First-principles data

ωB97M-V//PBE0-D3(BJ) run on the gas-phase reaction Rh(iPr-amd)(C2H4)2 → Rh(iPr-amd)(C2H4) + C2H4, iPr-amd: N,N'-diisopropylacetamidinato (remark: not checked against measurements) finished: bond dissociation enthalpy at 298 K = 139.1 kJ/mol, Gibbs energy of reaction at 298 K and 1 bar = 84 kJ/mol, Gibbs energy of reaction at 500 K and 1 bar = 47 kJ/mol, Gibbs energy of reaction at 700 K and 1 bar = 11 kJ/mol
PBEsol run on rutile GeO2 (P42/mnm), Al on Ge's site, charge -1 finished: distance from Al to O (the 4 nearest O) = 1.89 Å, stretching force constant between Al and O (the 4 nearest O) = 5.1 eV/Å², distance from Al to O (the 5th to 6th nearest O) = 1.93 Å, stretching force constant between Al and O (the 5th to 6th nearest O) = 3.0 eV/Å²
LAK on r²SCAN geometries run on a-InGaZnO4 at a low density of 5.24 g/cm³, Zn atom (bonded to 4 O; 3.01 Å from the defect) at interstitial H (charge -1; as H on metal; nearest metals In at 1.7 Å, Ga at 2.7 Å, Zn at 3.0 Å, Zn at 3.3 Å and Ga at 3.5 Å) (remark: such values missed their lab check; a learned potential made the glass; usually not the lowest form at this charge) finished: quadrupole coupling C_Q of ⁶⁷Zn = -22.7 MHz
ωB97M-V/SMD//B3LYP-D4 run on H2PO4⁻-assisted hydrolysis of the Si–N bond in Si(NH2)2(OH)-NHSiH3 (a silicon nitride cluster model) in aqueous solution, 3 additional explicit water molecules, 1 M etchant, associative pathway, not the lowest path found (remark: this method missed its lab check; ωB97M-V's Si-N barriers are far below those from measured etch rates) finished: Gibbs energy barrier at 25 °C (largest rise from the reactants or any minimum reached first) = 41.8 kJ/mol
PBEsol + Boltzmann transport run on Al-terminated D023 Al3Zr(001) with a flat, clean surface, cut with its top layer 2.14 Å above the next (Al/Zr) layer, primitive surface cell (remark: the same calculation in r2SCAN missed its lab check on pure metals) finished: diffuseness 1 - p of electron scattering (share of drift momentum lost, 0 if specular) = 0.048, added resistivity times thickness per surface of a thick film = 1.16 μΩ cm nm, diffuseness 1 - p of electron scattering (share of drift momentum lost, 0 if specular) (before relaxation) = 0.043, added resistivity times thickness per surface of a thick film (if it were fully diffuse) = 24.36 μΩ cm nm
HSE06 (partly with r²SCAN force constants) + T-matrix and Boltzmann transport run on monoclinic HfO2, N substituting for O (NO), three-coordinate oxygen site, charge state -1, defect density 1 × 10^20 cm^-3, without electron-phonon scattering, orientationally averaged (remark: the same calculation in r2SCAN missed its lab check on dopants that give free carriers; the defect's scattering is probably a little low; the host's anharmonic force constants fit less well than usual) finished: lattice thermal conductivity at 300 K (free paths limited by boundaries to 20 nm) = 5.26 W/(m K), lattice thermal conductivity at 300 K (free paths limited by boundaries to 100 nm) = 8.19 W/(m K), lattice thermal conductivity at 300 K (free paths limited by boundaries to 1000 nm) = 11.4 W/(m K)
HSE06-D3(BJ)//r²SCAN+rVV10 run on fluorinated m-HfO2(-111) with 18.3 F/nm², reaction Hf(py)2* + 4 F* → Hf vacancy + HfF4(py)2(g) (py = pyridine) at a top Hf atom (originally bonded to already come out onto the surface, 6.3 Å from its site, and has 6 F), rebuilt surface structure, A_cell = 1.31 nm² (remark: not checked against measurements; crowded by its periodic images; the surface has many rebuilt forms, and lower ones may exist; the surface is metastable, as it has a lower form) finished: desorption energy of the etch product = 4.12 eV
r²SCAN+rVV10 run on pyrrole adsorbed on Si(100)-(2×1), with one H on each dimer atom, molecular adsorbate, areal density 0.85 nm⁻² (remark: not checked against measurements) finished: adsorption energy (negative if bound) = -0.29 eV
transition-state theory on rev-vdW-DF2//r²SCAN+rVV10 run on bare TiN(100), reaction MoO2Br2 → MoO2Br2* (between the inhibitors) at a full inhibitor layer of aniline (bound by aniline → C6H6N* + ½ H2; 4.5 per nm²), 1.78 nm² cell, gas at 10 Pa (remark: not checked against measurements; from a constrained structure, not a true saddle; its electronic state is in doubt; the top may be a constrained point on the way into the layer; with estimated vibrations) finished: log10 of the net rate per site in s⁻¹, ignoring competing reactions (250 °C) = -8.6, log10 of the net rate per site in s⁻¹, ignoring competing reactions (400 °C) = -6.9, log10 of the net rate per site in s⁻¹, ignoring competing reactions (550 °C) = -5.8
r2SCAN run on 4H-SiC, vacancy-F pair (VSi–FC), 4H polytype, charge -1, Cs symmetry, atom: the defect's F, with 3 Si as neighbours finished: on-site force constant (stiffest axis, with all other atoms held) = 6.39 eV/Å², on-site force constant (middle axis, with all other atoms held) = 3.85 eV/Å², on-site force constant (softest axis, with all other atoms held) = 3.78 eV/Å²
r²SCAN on r²SCAN+rVV10 geometries run on SiO2 in the amorphous state, reaction Si-O + H2 → Si-H + H-O of one molecule with one Si-O bond, at a typical Si–O–Si linkage of 142°, breaking bond 1.63 Å, target Si bonded to 4 O, leaving O to 2 Si (remark: barely checked against measurements; a learned potential made the glass; probably about 0.2 eV too low, to judge by coupled cluster on molecules) finished: transition-state energy (relative to the free gas and the empty glass) = 2.78 eV, activation barrier (from the molecule's lowest state beside the bond) = 2.82 eV
PBEsol on HSE06 geometries run on bixbyite In2O3 (Ia-3), H-F pair (H_i–F_i), charge +1, spin 1/2, about C1 symmetry, nucleus: In with 6 O at 2.09 to 2.24 Å, 2.24 Å from the atom with the most spin (remark: the defect's images may have set the spin's place) finished: quadrupole coupling eQVzz/h of ¹¹⁵In = 192 MHz, net spin on the atom (in its Voronoi cell) = 0.001 electrons
PBE0-D3(BJ)//ωB97X-D3(BJ) run on the gas-phase dissociative ionization e⁻ + MoF5(SH) → MoF4(SH) + F⁺ + 2 e⁻ (remark: not checked against measurements) finished: thermochemical threshold energy at 0 K = 20.36 eV
RPBE run on Al-segregated Mo(110)/Ru(0001) coincidence interface, Γ = 1/1.05 atoms/nm², 15:16 interface supercell, twisted by 24.7°, Ru lattice strained 3% and 0.9% (remark: the same calculation in r2SCAN missed its lab check; an idealized interface, with no sites tried inside the Ru) finished: Rice-Wang change in the work of separation per solute atom (negative if embrittling) (solute on the Mo fracture surface) = -0.50 eV
transition-state theory on optB88-vdW//r²SCAN+rVV10 run on β-Si3N4(0001) with mixed OH/NH termination (6.0 and 6.0 groups per nm², respectively), dichlorobis(cyclopentadienyl)hafnium adsorbed, cell footprint 1.50 nm², gas pressure set to 10 Pa (remark: not checked against measurements; the slab has a lower form) finished: log10 of the equilibrium fractional coverage by the intact molecule, ignoring reactions (250 °C) = -6.2
rev-vdW-DF2 run on bare Cu(111) surface, ordered monolayer of the carboxylic acid C7HF5O2 (R-COOH → RCOO* + ½ H2, R = pentafluorophenyl), 3.64 molecules/nm², 2 per cell (remark: this kind of calculation missed its lab check; such changes were mostly too negative) finished: change in work function on coating = 0.24 eV